Simulation summary

Calculations on orthorhombic Ge4Se3Te in Cmmm, orthorhombic with DFT (PBEsol) yield a lowest zone-center optical phonon frequency (negative if imaginary) of -85.94 cm^-1.

Calculations on Sr2BeN2 in I4/mmm with DFT-LDA yield a calculated E_g (direct) of 0.820 eV.

Calculations on paramontroseite vanadium dioxide (+2.4% (010) biaxial strain, out-of-plane dimension fixed) with DFT (PBEsol) yield a DOS within ~0.4 eV of E_F of 0.517 states/eV per atom, a spin polarization P close to the Fermi level of 88.42 %, a maximum local spin moment of 0.858 μB, an elastic strain energy of 7.458 meV atom⁻¹ and an average of the two in-plane principal stresses (tension taken as positive) of 4.757 GPa.

With PET-OMAD-S (machine-learned potential), we obtain for trigonal Ca2PbTe3 in P-3m1, trigonal (remark: without LO-TO splitting) a highest phonon wavenumber at q = 0 (without LO–TO splitting) of 214 cm^-1.

Calculations on tetragonal LaIrSiC in P4/nmm, tetragonal with HSE06 hybrid DFT yield a DOS within ~0.2 eV of E_F of 0.108 states/eV per atom.

With PET-MAD-S 1.6 (machine-learned potential), we obtain for monoclinic Ga5N2PSbAs in Cm, monoclinic an isotropic shear modulus μ (Hill approximation) of 49.44 GPa, an isotropic Young's modulus in the Voigt–Reuss–Hill (VRH) scheme of 124.4 GPa, an isotropic Poisson ratio (VRH) of 0.258, a polycrystalline longitudinal elastic wave velocity v_l of 5.212 km/s, a S-wave velocity of the polycrystalline material of 2.975 km/s and a Debye characteristic temperature from elastic data of 375.9 K.

Calculations on tetragonal ZnYSn2 in I4/mmm, tetragonal with r2SCAN+D3(BJ)+SOC yield a DOS within ~0.2 eV of E_F of 0.357 states/eV per atom and an avg. Fermi velocity v_F of 8.823 10⁵ m/s.

Calculations on orthorhombic silica in Ibam, orthorhombic ((010) plane strained biaxially by -1.2%) with DFT (PBEsol) yield an elastic strain energy of 0.959 meV atom⁻¹ and an average of the two in-plane principal stresses (tension taken as positive) of -0.972 GPa.

Calculations on trigonal NaK2I3 in P-3m1, trigonal with DFT (PBEsol) yield a formation energy per atom of -1.6 eV atom⁻¹.

With DFT (PBEsol), we obtain for rhombohedral BaIn2P2 in R-3m, rhombohedral a second-order elastic constant C44 of 32.76 GPa, an isotropic Poisson ratio (VRH) of 0.246, a polycrystalline longitudinal elastic wave velocity v_l of 4.306 km/s, a S-wave velocity of the polycrystalline material of 2.500 km/s and a Debye characteristic temperature from elastic data of 274.3 K.

Calculations on LaPd4Zn2 in I4/mmm with DFT-LDA yield a formation energy per atom of -0.6 eV atom⁻¹.

Calculations on cubic Y6AlGaN2 in Fm-3m, cubic with PET-OMat-S (machine-learned potential) yield a mean atomic volume of 22 Å³ per atom.